First-principles data

We ran optB88-vdW//rev-vdW-DF2 on H loss from hfac* to give CF₃C(O)CC(CF₃)O* and H* on the (211) surface of rhodium (hfac: hexafluoroacetylacetonate) (remark: the same calculation in rev-vdW-DF2 missed its lab check) and found that its intrinsic activation energy of the surface step, from the adsorbed reactant is 0.95 eV. When the reaction Mo((CH3)3CN)2(N(CH3)2)2* → Mo(CH3C(CH2)(CH3)N)((CH3)3CN)(N(CH3)2)2* + H* on Mo(321) is calculated with optB88-vdW//rev-vdW-DF2 (remark: the same calculation in rev-vdW-DF2 missed its lab check), the intrinsic activation energy of the surface step, from the adsorbed reactant is 0.62 eV and the transition-state energy relative to the gas-phase reactant is -4.05 eV. We ran rev-vdW-DF2 on the reaction Ru(tmm)(CO)2* → Ru(tmm)(CO)* + CO* on Ru(10-15) (tmm: trimethylenemethane) (remark: this method missed its lab check) and found that its intrinsic activation energy of the surface step, from the adsorbed reactant is 0.18 eV. When the decomposition of surface-bound CH₂CH₂CCCHCHC to surface-bound CHCH₂CCCHCHC and hydrogen adatom on Ir(211) is calculated with rev-vdW-DF2 (remark: this method missed its lab check), the intrinsic activation energy of the surface step, from the adsorbed reactant is 0.36 eV. We ran RPBE//rev-vdW-DF2 on the reaction HCl* → Cl* + H* on Al-terminated θ-CuAl2(001) precovered with 5.5 Cl per nm² (simulation cell of 1.46 nm² in the surface plane) (remark: an adsorbed state may be short-lived) and found that its intrinsic activation energy of the surface step, from the adsorbed reactant is 0.51 eV. We ran optB88-vdW//rev-vdW-DF2 on bond scission in Mo(NH₃)(CO)* to give Mo(NH₃)* and CO* on a β-Mo₂N(001) slab terminated by Mo and N atoms (remark: the same calculation in rev-vdW-DF2 missed its lab check) and found that its intrinsic activation energy of the surface step, from the adsorbed reactant is 0.48 eV. We ran rev-vdW-DF2 on the reaction HCO* → CH* + O* on Si-terminated hexagonal MoSi2(10-11) (remark: this method missed its lab check) and found that its intrinsic activation energy of the surface step, from the adsorbed reactant is 0.44 eV. We ran r2SCAN+rVV10//rev-vdW-DF2 on the cleavage of adsorbed SiBrCl₃ into adsorbed SiCl₃ and one Br adatom on the Si-terminated (021) face of TiSi₂ in the C49 structure (lattice constants ordered a < c < b) (remark: the same calculation in rev-vdW-DF2 missed its lab check; the saddle is mainly another motion than the bond's breaking) and found that its intrinsic activation energy of the surface step, from the adsorbed reactant is 0.60 eV and its transition-state energy relative to the gas-phase reactant is 0.21 eV.